{"formula": "Pb2SnCdTe4", "sg": "R3m", "case": "R3m order with 30% unlike pairs", "xc": "PET-OMAD-S (machine-learned potential)", "V/N [Å^3/atom]": 31.1}